Simulation summary

| Formula | Symmetry | System | Functional | Remark | Isotropic hyperfine coupling constant of ¹⁷⁷Hf [MHz] | ¹⁷⁷Hf anisotropic hyperfine parameter b (A∥ = a + 2b) [MHz] |
|---|---|---|---|---|---|---|
| hafnia | Pca21 | complex formed by a magnesium-for-hafnium substitution and the oxygen vacancy, charge +1, spin 1/2, on the O site with 3 Hf at a mean 2.10 Å, about C1 symmetry, nucleus: Hf with 7 O at 2.04 to 2.24 Å, 2.24 Å from the atom with the most spin | r2SCAN on HSE06 geometries | this charge is never the stable one; the electron may be partly the host's own; the isotropic part lacks core polarization | -15.7 | -0.54 |